We ran MACE-MPA-0 (machine-learned potential) on a neutral nitrogen monovacancy (V$_{N}$) (next to 2 In and 4 Sc) in InScN$_{2}$ (space group #47) (24-atom supercell, elemental reference states) and found that its defect formation energy is 2.5 eV.